The indium monovacancy (V_In) in c-In₂O₃ (S₆ site of the In sublattice, net charge -3) was studied in r2SCAN (remark: a lower structure may have been missed; this charge state may not be the stable one), where its distance from the vacant site to O (the 6 nearest O) equals 2.47 Å.

The gallium monovacancy (V_Ga) in beta-Ga₂O₃ in No. 12 (octahedral Ga site, -3 charge state) was studied in HSE06 (remark: a lower structure may have been missed; this charge state may not be the stable one), where its distance from the vacant site to O (the nearest O) equals 2.02 Å, its distance from the vacant site to O (the 2nd nearest O) equals 2.23 Å, its distance from the vacant site to O (the 3rd to 4th nearest O) equals 2.25 Å and its distance from the vacant site to O (the 5th to 6th nearest O) equals 2.31 Å.